{"formula": "α-Al2O3", "sg": "R-3c", "case": "C on Al's site next to La on Al's site, charge -1, C1 symmetry", "xc": "PBEsol at r²SCAN's lattice", "mean distance from C to 2 O neighbours (for the defect's C) [Å]": 1.361}